{"formula": "dissociation of adsorbed NO into adsorbed N and O on Rh(111)", "xc": "optB88-vdW//rev-vdW-DF2", "remark": "not checked against measurements", "reaction energy with each species adsorbed separately [eV]": -0.97}
{"formula": "dissociative ionization of gaseous WCl3(OH) into WCl2(OH) + Cl⁺ + 2 e⁻ by electron impact", "xc": "ωB97M-V//ωB97X-D3(BJ)", "remark": "not checked against measurements", "thermochemical reaction threshold ΔE(0 K) [eV]": 16.76}
{"formula": "bare tungsten(110)", "case": "reaction HfCl4 → HfCl3* + Cl* at a full inhibitor layer of benzaldehyde (bound by benzaldehyde → C7H5O* + ½ H2; 2.0 per nm²), simulation cell cross-section 1.48 nm²", "xc": "r²SCAN+rVV10", "remark": "not checked against measurements; the inhibitors move aside, over an unknown barrier", "reaction energy with the products still adsorbed, referenced to the separated reactants [eV]": -1.67}
{"formula": "bare Ru(0001)", "case": "reaction HfCp(NMe2)3 → C11H22HfN3* + H* (by C-H scission; HfCp(NMe2)3 = (cyclopentadienyl)tris(dimethylamido)hafnium) at a full inhibitor layer of benzenethiol (bound by PhSH → C6H5* + S* + ½ H2; 1.9 per nm²), 1.57 nm² cell, gas at 10 Pa", "xc": "transition-state theory on rev-vdW-DF2//r²SCAN+rVV10", "remark": "not checked against measurements; the inhibitors move aside, over an unknown barrier; with estimated vibrations", "Arrhenius activation energy E_a with the adsorbed state as initial state, T = 250 °C [eV]": 1.90, "log10[k(250 °C)/s⁻¹] for the adsorbed precursor state reacting": -9.9, "log10 of the reactive uptake coefficient at 250 °C": -22.4}
{"formula": "Al2Cu", "sg": "I4/mcm, no. 140", "case": "free-standing [110] NW (diameter 1.35 nm), 84-atom Al56Cu28 repeat unit", "xc": "PBEsol on rescaled r²SCAN geometries", "remark": "not checked against measurements", "formation energy per atom relative to the parent bulk crystal at 0 K [eV/atom]": 0.401, "excess energy normalized by the nominal surface area at 0 K [J m⁻²]": 1.50}
{"formula": "interstitial Mo atom in organosilicate glass (SiCOH) with a single methyl group per Si", "case": "total charge +1, sample mean over the set of cells", "xc": "r²SCAN", "remark": "not checked against measurements; the glass is a bond-switching model; a saddle is unconfirmed", "activation barrier for moving 10 Å from the ground-state site [eV]": 1.42}
{"formula": "fragmentation of an isolated P(NH2)2 molecule into P(NH2)⁻ and NH2 upon electron attachment", "xc": "PBE0-D3(BJ)//ωB97X-D3(BJ)", "remark": "not checked against measurements", "thermochemical reaction threshold ΔE(0 K) [eV]": 2.76}
{"formula": "the gas-phase dissociation SiPhF2 → SiPhF + F", "xc": "B2GP-PLYP-D3(BJ)//ωB97X-D3(BJ)", "remark": "not checked against measurements", "bond dissociation energy at 0 K [eV]": 5.05}